compound; space group; system; functional; remark; result
monoclinic HfO2; P21/c; Ba on Hf's site next to Ta on Hf's site, net spin 0 μB at charge -1 and 1 μB at charge -2; HSE; "the host also self-traps holes; such energies were too low in their lab check"; vertical emission energy if radiative (hole capture at charge -2) 4.05 eV
4H-SiC; P63mc; C on Si's site next to Mg on Si's site, on the hexagonal site of Si and the quasi-cubic site of Si, net spin 2 μB at charge 0 and 1 μB at charge -1, in a metastable form at charge -1; HSE; "the spin is unsure; such energies were too low in their lab check"; "vertical emission energy if radiative (electron capture at charge 0) 2.01 eV; vertical photoionization energy (electron release from charge -1) 2.71 eV; vertical emission energy if radiative (hole capture at charge -1) 0.43 eV; vertical photoionization energy (hole release from charge 0) 1.13 eV"